{"formula": "Be2SnGeP4", "sg": "I-4", "case": "(121) surface", "xc": "r²SCAN", "surface energy per unit area [J/m2]": 1.11}
{"formula": "Ni2NbGa", "sg": "P63/mmc", "case": "(10-16) facet", "xc": "r²SCAN", "surface energy per unit area [J/m2]": 2.50}
{"formula": "CuInSiS4", "sg": "I-4", "case": "(101) facet", "xc": "r²SCAN", "remark": "may be polar", "surface energy per unit area [J/m2]": 0.54}
{"formula": "Fe3Al2Si4", "sg": "Cmcm", "case": "(112) surface, no spin", "xc": "r²SCAN", "surface energy per unit area [J/m2]": 2.02}
{"formula": "half-Heusler DyNiBi", "case": "(110) facet, no spin", "xc": "r²SCAN", "surface energy per unit area [J/m2]": 1.24}
{"formula": "Sr2Cu3O4Cl2", "sg": "I4/mmm", "case": "(001) facet", "xc": "r²SCAN", "remark": "may be polar", "surface energy per unit area [J/m2]": 1.07}
{"formula": "NiZnAl4", "sg": "I41/amd", "case": "(111) surface, no spin", "xc": "r²SCAN", "surface energy per unit area [J/m2]": 1.44}
{"formula": "Cs2HfTe3", "sg": "Cmcm", "case": "(100) facet", "xc": "r²SCAN", "surface energy per unit area [J/m2]": 0.16}
{"formula": "Y5AsS4", "sg": "Immm", "case": "(103) facet", "xc": "r²SCAN", "surface energy per unit area [J/m2]": 0.87}
{"formula": "W2N (ditungsten nitride)", "sg": "P63/mmc", "case": "(10-10) facet", "xc": "r²SCAN", "surface energy per unit area [J/m2]": 3.04}
{"formula": "Fe2Pt", "sg": "I4/mmm", "case": "(101) facet", "xc": "r²SCAN", "surface energy per unit area [J/m2]": 1.96}
{"formula": "Rb4TeO5", "sg": "I4", "case": "(121) facet", "xc": "r²SCAN", "surface energy per unit area [J/m2]": 0.39}
{"formula": "IrCu2Ga7", "sg": "P4/mnc", "case": "(103) facet", "xc": "r²SCAN", "surface energy per unit area [J/m2]": 0.94}
{"formula": "YPt7Si2", "sg": "I4/mmm", "case": "(118) surface", "xc": "r2SCAN+rVV10", "surface energy per unit area [J/m2]": 2.08}
{"formula": "BiReO4", "sg": "Cmcm", "case": "(041) surface", "xc": "r²SCAN", "surface energy per unit area [J/m2]": 1.05}
{"formula": "Mg3Au2", "sg": "I4/mmm", "case": "(001) facet", "xc": "r²SCAN", "surface energy per unit area [J/m2]": 0.75}